Simulation summary

[r²SCAN+U+rVV10] CrOBr [No. 59]: layer exfoliation energy = 16.3 meV Å⁻²
[vdW-DF-cx] LaCI [C2/m]: layer exfoliation energy = 14.6 meV Å⁻²
[optB86b-vdW] Lu2CCl2 [No. 166]: layer exfoliation energy = 18.0 meV Å⁻²
[vdW-DF3-opt2] BiAc2I2 [No. 166]: layer exfoliation energy = 12.9 meV Å⁻²
[vdW-DF3-opt2] ThLaTe6 [No. 38]: layer exfoliation energy = 23.8 meV Å⁻²
[r²SCAN+rVV10] SnSbTe [No. 156]: layer exfoliation energy = 29.2 meV Å⁻², exfoliation energy per unit area without the van der Waals term = 12.7 meV Å⁻²
[r²SCAN+rVV10] PdLi6K2 [No. 166]: layer exfoliation energy = 20.2 meV Å⁻², exfoliation energy per unit area without the van der Waals term = 16.7 meV Å⁻²
[optB86b-vdW] AcCBr [C2/m]: layer exfoliation energy = 15.1 meV Å⁻²